[HSE06-D3//r2SCAN+rVV10] Cl2 on clean α-Al2O3(0001), coverage 0.73 per nm², reacted: split into Cl (on O) and Cl (on Al), 1 Cl-Cl bond opened (remark: not checked against measurements; other products may be lower): reactive adsorption energy from the gas (negative if exothermic) = -0.98 eV